Simulation summary

At the r2SCAN meta-GGA level, hexagonal MgFe₆P₄ (No. 187) shows a lattice constant a of 6.527 Å and a lattice constant c of 3.330 Å.